Computed values

Calculations on monoclinic ordered In0.5GaAl0.5O3 (#8) (+2% uniaxial strain along [001]) with DFT (PBE) yield a maximum distance from Ga to its first-shell neighbors of 1.927 Å and an average transverse strain of -0.689 %. With DFT (PBE), we obtain for orthorhombic ordered TiGa0.5Al0.5 (#47) (+2% biaxial strain in the (001) plane) a maximum distance from Ga to its first-shell neighbors of 2.881 Å and an ε_zz (z normal to the (001) plane) of -1.391 %.